When the tetragonal Pt₂Si(101)/monoclinic Y₂SiO₅(10-1) interface is calculated with r²SCAN+rVV10 with HSE06 band edges (remark: this method failed a lab check: a barrier's change between two metals on one substrate), the φBn is 2.75 eV and the φBp is 3.81 eV.
We ran r²SCAN+rVV10 on cubic CoSi(110)/cubic TiN(100), lattice match 2 and found that its W_sep is 1.56 J/m^2, its closest atomic contact across the interface is 1.84 Å and its contact potential difference is 2.28 eV.
When cubic InTe(100)/cubic BeS(100) is calculated with r²SCAN+rVV10 (remark: this method failed a lab check: work of separation), the W_sep is 0.442 J/m^2.
When monoclinic In₂Ge₂O₇(010)/trigonal Mg₄Ta₂O₉(0001) is calculated with r²SCAN+rVV10, the W_sep is 1.71 J/m^2, the closest atomic contact across the interface is 1.90 Å and the interface dipole barrier is 1.73 eV.
When La0.5Bi0.5AlO3/KTa0.25Sb0.75O3 on NaTaO3(001) is calculated with a dielectric-dependent hybrid with spin–orbit coupling, the band offset VBM(La₀.₅Bi₀.₅AlO₃) − VBM(KTa₀.₂₅Sb₀.₇₅O₃) is 1.04 eV, the computed energy gap of La₀.₅Bi₀.₅AlO₃ is 4.57 eV and the computed energy gap of KTa₀.₂₅Sb₀.₇₅O₃ is 3.73 eV.
We ran r²SCAN+rVV10 on Fm-3m Pb(111) on P4/mmm MnPd(110) and found that its W_sep is 1.85 J/m^2, its closest atomic contact across the interface is 2.88 Å and its contact potential difference is -0.587 eV.
We ran r²SCAN+rVV10 with HSE06 band edges on F-43m ZnSe(100) on I4/mmm SrO2(001) and found that its band offset VBM(ZnSe) − VBM(SrO₂) is 1.41 eV and its band offset CBM(ZnSe) − CBM(SrO₂) is -0.954 eV.
We ran r²SCAN+rVV10 on tetragonal Nb₄O₅(100)/cubic TaN(100) and found that its W_sep is 3.26 J/m^2, its closest atomic contact across the interface is 2.07 Å and its contact potential difference is 0.531 eV.
We ran r²SCAN on double perovskite Ba2ScTaO6 in Fm-3m and found that its theoretical density is 7.09 g cm⁻³, its energy relative to the most stable decomposition products is -103 meV atom⁻¹ and its cohesive energy Ec is 6.81 eV atom⁻¹.
When orthorhombic LaAsTe(001)/cubic AlP(110) is calculated with r²SCAN+rVV10, the W_sep is 0.733 J/m^2, the closest atomic contact across the interface is 2.65 Å and the interface dipole barrier is -0.918 eV.
When cubic LaAlO₃(110)/tetragonal SnO₂(100) is calculated with r²SCAN+rVV10 with HSE06 band edges, the band offset VBM(LaAlO₃) − VBM(SnO₂) is 0.856 eV and the band offset CBM(LaAlO₃) − CBM(SnO₂) is 2.87 eV.
We ran r²SCAN+rVV10 with HSE06 band edges on trigonal SiO₂(10-10)/cubic CaF₂(110) and found that its band offset VBM(SiO₂) − VBM(CaF₂) is 2.23 eV and its band offset CBM(SiO₂) − CBM(CaF₂) is 0.606 eV.